DFT-LDA gives Ta2Ge (Pnma) a shear modulus of 109 GPa and a Young's modulus of 282 GPa.

r2SCAN+U gives Li3V5O10 (P1) a shear modulus of 54 GPa and a Young's modulus of 136 GPa.

r2SCAN meta-GGA predicts that Sr2Al2O5 (Ima2) has a shear modulus of 64 GPa and a Young's modulus of 166 GPa.

r2SCAN+U gives V3BO6 (Pnma) a shear modulus of 102 GPa and a Young's modulus of 262 GPa.

r2SCAN meta-GGA gives Mn3Ni12Sb (P4/mmm) a shear modulus of 92 GPa and a Young's modulus of 237 GPa.

r2SCAN+rVV10 predicts that RbCd2Cl5 (Cmcm) has a shear modulus of 13 GPa and a Young's modulus of 34 GPa.

r2SCAN meta-GGA predicts that Ti4GaC2 (R-3m) has a shear modulus of 73 GPa and a Young's modulus of 187 GPa.

r2SCAN meta-GGA gives CsSbF6 (R-3) a shear modulus of 7 GPa and a Young's modulus of 18 GPa.